Simulation summary

Compound; Symmetry; Method; Remark; Alloy formation enthalpy from the P31c parent compounds Si3P4 and Ge3P4 [meV per atom]
ordered Si0.5Ge2.5P4; Cc, No. 9; rev-vdW-DF2; doubtful: it includes the strain energy of another functional's geometry; 2.081
ordered Si2.5Ge0.5P4; Cc, No. 9; WC; doubtful: it includes the strain energy of another functional's geometry; 2.571